Computed values

At the PBEsol with the coupling to phonons level, NbMoN (P4/nmm) shows a linear specific heat coefficient of 2.64 mJ/(mol K²). In experiments on MgBaF4 (Cmc21), the refractive index is 1.4604 (single crystal, middle principal value). According to HSE06, on the structure from r2SCAN, of the electrons alone, at long wavelengths, MgBaF4 (Cmc21, No. 36) has a HSE06 refractive index of 1.473 and an optical birefringence from the HSE06 hybrid functional of 0.028. According to DFT-HSE06, HgCdGeTe4 (I-4) has a calculated lowest direct bandgap of 1.14 eV. At the DFT-r2SCAN level, Ga8Ni3Mo2 (I-43d, No. 220) shows a ρ of 7.59 g/cm³, a formation energy ΔE_cp relative to the most competing phases of 60 meV atom⁻¹, a cohesive energy (E_coh) of 3.95 eV per atom and a density of states at the Fermi level of 0.24 per eV per atom.